Relaxed structures from a DFT study of the reaction SiH2Cl2(g) → SiHCl2* + H* (dissociative adsorption) at the two atoms of one dimer (bare Si and bare Si) on clean Si(001)-2×1, with one P atom in the nearest like top site that isn't bonded to the site

They can include metastable forms and reference structures, such as a clean host or a free molecule. Learned potentials proposed many of the starting structures, and made any amorphous part.

A slab (Cl2H34PSi112, net moment 1 μB), relaxed in r2SCAN+rVV10 with the first 64 atoms held:
149
Lattice="15.3748 0 0 0 15.3748 0 0 0 25" pbc="T T F"
H 1.922 0.789 6
H 5.766 0.789 6
H 9.609 0.789 6
H 13.453 0.789 6
H 1.922 3.055 6
H 5.766 3.055 6
H 9.609 3.055 6
H 13.453 3.055 6
H 1.922 4.633 6
H 5.766 4.633 6
H 9.609 4.633 6
H 13.453 4.633 6
H 1.922 6.899 6
H 5.766 6.899 6
H 9.609 6.899 6
H 13.453 6.899 6
H 1.922 8.476 6
H 5.766 8.476 6
H 9.609 8.476 6
H 13.453 8.476 6
H 1.922 10.742 6
H 5.766 10.742 6
H 9.609 10.742 6
H 13.453 10.742 6
H 1.922 12.32 6
H 5.766 12.32 6
H 9.609 12.32 6
H 13.453 12.32 6
H 1.922 14.586 6
H 5.766 14.586 6
H 9.609 14.586 6
H 13.453 14.586 6
Si 1.922 1.922 6.968
Si 5.766 1.922 6.968
Si 9.609 1.922 6.968
Si 13.453 1.922 6.968
Si 1.922 5.766 6.968
Si 5.766 5.766 6.968
Si 9.609 5.766 6.968
Si 13.453 5.766 6.968
Si 1.922 9.609 6.968
Si 5.766 9.609 6.968
Si 9.609 9.609 6.968
Si 13.453 9.609 6.968
Si 1.922 13.453 6.968
Si 5.766 13.453 6.968
Si 9.609 13.453 6.968
Si 13.453 13.453 6.968
Si 0 1.922 8.327
Si 3.844 1.922 8.327
Si 7.687 1.922 8.327
Si 11.531 1.922 8.327
Si 0 5.766 8.327
Si 3.844 5.766 8.327
Si 7.687 5.766 8.327
Si 11.531 5.766 8.327
Si 0 9.609 8.327
Si 3.844 9.609 8.327
Si 7.687 9.609 8.327
Si 11.531 9.609 8.327
Si 0 13.453 8.327
Si 3.844 13.453 8.327
Si 7.687 13.453 8.327
Si 11.531 13.453 8.327
Si 3.881 0.001 9.696
Si 7.648 -0.001 9.691
Si 11.568 -0.001 9.678
Si 15.326 0.001 9.676
Si 3.887 3.844 9.671
Si 7.653 3.845 9.672
Si 11.582 3.844 9.684
Si 15.341 3.844 9.694
Si 3.878 7.685 9.696
Si 7.646 7.689 9.689
Si 11.57 7.688 9.676
Si 15.327 7.686 9.676
Si 3.891 11.531 9.676
Si 7.648 11.53 9.677
Si 11.566 11.531 9.694
Si 15.338 11.531 9.692
Si 1.903 0.001 10.94
Si 1.942 3.846 10.942
Si 9.612 3.847 10.924
Si 1.902 7.685 10.942
Si 9.615 7.702 10.937
Si 1.938 11.532 10.937
Si 9.595 11.53 10.949
Si 9.615 15.363 10.946
Si 13.446 0.004 11.131
Si 5.768 3.845 11.115
Si 13.448 7.683 11.13
Si 5.771 11.528 11.131
Si 5.77 0 11.163
Si 13.457 3.845 11.16
Si 5.768 7.684 11.16
Si 13.453 11.529 11.156
Si 9.642 1.924 12.236
Si 9.646 5.772 12.229
Si 1.923 1.923 12.267
Si 1.925 5.765 12.275
Si 1.92 9.611 12.263
Si 9.61 9.611 12.274
Si 9.603 13.447 12.278
Si 1.921 13.453 12.266
Si 5.766 1.949 12.548
Si 13.45 9.593 12.549
Si 13.453 13.465 12.546
Si 13.444 1.915 12.558
Si 5.766 5.74 12.55
Si 13.44 5.775 12.56
Si 5.769 9.617 12.556
Si 5.771 13.438 12.556
Si 7.835 2.041 13.74
Si 7.841 5.656 13.732
Si 0.104 1.81 13.801
Si 11.398 1.845 13.788
Si 3.738 2.036 13.805
Si 3.741 5.65 13.814
Si 0.102 5.878 13.805
Si 11.393 5.868 13.787
Si 0.105 9.492 13.8
Si 11.426 9.484 13.804
Si 3.734 9.72 13.794
Si 7.804 9.696 13.799
Si 3.738 13.339 13.798
Si 7.795 13.344 13.817
Si 11.426 13.549 13.797
Si 0.104 13.566 13.799
Si 0.974 3.844 14.535
Si 2.871 7.686 14.543
Si 0.972 11.529 14.528
Si 10.557 11.516 14.524
Si 2.865 15.373 14.53
Si 8.682 0.008 14.552
Si 8.677 7.673 14.623
Si 10.707 3.854 14.783
P 8.404 3.851 15.053
Si 10.897 0.006 15.209
Si 0.643 0 15.26
Si 3.197 3.84 15.267
Si 0.644 7.686 15.266
Si 10.94 7.675 15.278
Si 3.196 11.529 15.252
Si 8.34 11.514 15.253
H 7.86 7.695 16.43
Cl 5.748 5.892 17.136
Cl 5.511 9.217 17.063
Si 6.729 7.639 17.44
H 7.275 7.71 18.804
